We ran GGA-PBE on LaRh<sub>2</sub>InSb in I4mm and found that its volume is 22.9 Å³/atom.